At the LDA level, Ba2RuNbO6 (P4/mmm) (at 7.5 GPa) shows a magnetization M of 0.04 μB/atom.
According to PBE, orthorhombic zirconium iron silicide (Zr$_{3}$Fe$_{2}$Si$_{3}$) (Cmcm) has a magnetization M of 0.00 μB/atom.
At the PBEsol level, cubic Cr$_{2}$NiO$_{4}$ ((001) plane strained biaxially by +4.5%, remaining dimensions unchanged) shows a magnetization M of 0.57 μB/atom. In experiments on unstrained Cr2NiO4 (spinel, Fd-3m), the saturation moment per atom is 0.043 μB.
At the WC level, monoclinic Pt-Ni compound PtNi$_{5}$ (P2/m) shows a magnetization M of 0.58 μB/atom.
At the r2SCAN level, trigonal iron nitride (Fe$_{2}$N$_{3}$) (P$\bar{3}$m1) shows a magnetization M of 1.00 μB/atom.
At the PBE level, orthorhombic Zr-Ta-V-Co compound ZrTaV$_{2}$Co$_{2}$ (Amm2) shows a magnetization M of 0.00 μB/atom.
At the PBE level, hexagonal Mo-W-Ru-Co compound MoWRu$_{4}$Co$_{2}$ (P$\bar{6}$m2) (+1% biaxial strain parallel to (0001)) shows a magnetization M of 0.38 μB/atom.
According to TPSS, cubic bismuth iron oxide (BiFeO$_{3}$) (Pm$\bar{3}$m) has a magnetization M of 0.54 μB/atom. In experiments on BiFeO3 (perovskite), the saturation moment per atom is 0.01 μB (in a saturating field, 5 K, weak ferromagnetism of canted antiferromagnet, epitaxial film, SQUID magnetometry).
According to r2SCAN, tetragonal Mn-Co compound MnCo$_{7}$ (P4/mmm) has a magnetization M of 1.94 μB/atom.
At the rev-vdW-DF2 level, monoclinic MnPS$_{3}$ (C2/m) ((001) plane strained biaxially by +2%, remaining dimensions unchanged) shows a magnetization M of 0.00 μB/atom.
According to RPBE, trigonal MoVSeTe$_{3}$ (P$\bar{3}$m1) (with the lattice vectors of WMoSeTe$_{3}$) has a magnetization M of 0.16 μB/atom.
At the rSCAN level, CaLa2FeO6 (R-3) (on the lattice of SrLa2FeO6) shows a magnetization M of 0.40 μB/atom.